Calculated properties

PBEsol ΔSCF on r2SCAN+rVV10 geometries gives a surface Zr atom (bonded to 6 O, and to O of the adsorbate; 1.3 Å below the adsorbate-free surface's top heavy atom) beside intact adsorbed H2O on bare (-111) surface of monoclinic ZrO2 (adsorbed at an areal density of 0.75/nm²) (remark: its lab check passed, but had no case like this; at best metastable, as a reacted form is lower; less sure for a transition metal in a compound) a XPS chemical shift of Zr 3d5/2 from the substrate component of 0.07 eV.